## AlN(0001), with NH2 on three in four of the top Al atoms and NH3 on the rest, after replacing 3.0 NH2 per nm² by F, 1.00 nm² cell
r2SCAN+rVV10 results
remark: from a provisional projection; the polar slab has an unscreened field
average F–Al ICOHP of added F bonded to 1 Al: -7.06 eV
mean fluorine–aluminum bond order (ICOBI) for added fluorine bound to 1 Al: 0.54